{"compound": "AsI3", "space_group": "R-3", "method": "r²SCAN+D3(BJ)", "me* [m0]": 0.69}
{"compound": "cubic perovskite KNiF3", "space_group": "Pm-3m", "system": "+1.2% uniaxial strain along [110]", "method": "mBJ", "remark": "doubtful", "me* [m0]": 2.98}
{"compound": "ordered ZnS0.5Se0.5", "space_group": "P3m1", "system": "-1.6% (0001) biaxial strain", "method": "DFT-r2SCAN", "me* [m0]": 0.17}
{"compound": "Hf2SnGeO8", "space_group": "C2/m", "method": "DFT (LDA)", "me* [m0]": 0.37}
{"compound": "Ti2CaBaO6", "space_group": "P4/mmm", "method": "DFT-PBE", "me* [m0]": 0.60}
{"compound": "ordered MoS1.5Se0.5", "space_group": "P3m1", "system": "strained +3.6% in shear between [11-20] and [0001]", "method": "DFT (LDA)", "remark": "doubtful", "me* [m0]": 0.53}
{"compound": "GaInBi2O6", "space_group": "P-6m2", "system": "constrained to the Lu2InGaO6 lattice", "method": "DFT-PBE", "me* [m0]": 0.38}
{"compound": "AlInSc2O6", "space_group": "R3", "method": "DFT-r2SCAN", "me* [m0]": 0.49}
{"compound": "Pb2NaRbCl6", "space_group": "P4/mmm", "system": "3 GPa", "method": "PBE+D3", "me* [m0]": 0.26}
{"compound": "B3N2P", "space_group": "Imm2", "system": "+1.6% strain along [100], no Poisson relaxation", "method": "GFN1-xTB (tight binding)", "me* [m0]": 0.66}
{"compound": "KScZr2O6", "space_group": "I-42m", "method": "PBE+U", "remark": "doubtful", "me* [m0]": 2.29}
{"compound": "AgRbS", "space_group": "P4/nmm", "method": "DFT-PBEsol", "me* [m0]": 0.18}
{"compound": "I2O5", "space_group": "P2_1/c", "system": "biaxially strained by +3% in the (010) plane, cell otherwise fixed", "method": "vdW-DF-C09", "me* [m0]": 0.84}
{"compound": "luzonite Ga3AlAs4", "space_group": "P-43m", "system": "+1.2% biaxial strain in the (001) plane", "method": "RPBE+D4", "me* [m0]": 0.06}
{"compound": "Cd2TiSnO6", "space_group": "R3", "method": "DFT-PBEsol", "me* [m0]": 0.32}
{"compound": "AlSb", "space_group": "F-43m", "system": "biaxially strained by +3% in the (111) plane, cell otherwise fixed", "method": "DFT-PBE", "remark": "doubtful", "me* [m0]": 0.05, "experimental value": "unstrained AlSb (F-43m): electron mass = 0.3 m_e (mean value)"}
{"compound": "Hf3N4", "space_group": "I-43d", "method": "DFT-r2SCAN", "me* [m0]": 0.56}
{"compound": "AlGaS3", "space_group": "Cc", "system": "-0.75% (001) biaxial strain", "method": "GLLB-SC", "me* [m0]": 0.39}
{"compound": "Ba3Mg2CdB3O9F3", "space_group": "R3", "method": "PBE+D3", "me* [m0]": 0.53}
{"compound": "ordered Ga0.5Al1.5O3", "space_group": "R3", "method": "DFT-PBEsol", "me* [m0]": 0.37}
{"compound": "ReNaO4", "space_group": "I4_1/a", "system": "+3.6% (001) biaxial strain", "method": "WC", "me* [m0]": 3.76}
{"compound": "SiO2", "space_group": "Ima2", "system": "+1.6% (001) biaxial strain", "method": "WC", "me* [m0]": 0.61, "experimental value": "SiO2 (amorphous): electron mass = 0.5 m_e (film, tunnelling effective mass, thermally grown thin oxide, Fowler-Nordheim tunnelling)"}
{"compound": "Sc2CdS4", "space_group": "Fd-3m", "system": "on the lattice of Lu2CdS4", "method": "DFT (LDA)", "me* [m0]": 0.22}
{"compound": "Pb2BiTaO6", "space_group": "R-3", "system": "+2% uniaxial strain along [11-20]", "method": "mBJ", "me* [m0]": 0.71}